DFT results

gaseous ZrCpMe2, name: (cyclopentadienyl)dimethylzirconium / B2GP-PLYP-D3(BJ)//ωB97X-D3(BJ) (remark: not checked against measurements) / IP_vert 6.15 eV / adiabatic ionization potential 5.88 eV / E(neutral) − E(anion) with both at the neutral equilibrium geometry 0.30 eV
gaseous Zr(O)H, name: hydridooxozirconium / CCSD(T)//ωB97X-D3(BJ) (remark: not checked against measurements; spin-contaminated) / E(neutral) − E(anion) with both at the neutral equilibrium geometry 1.32 eV / electron affinity E(optimized neutral) − E(optimized anion) 1.38 eV / anion vertical electron detachment energy (VEDE) 1.39 eV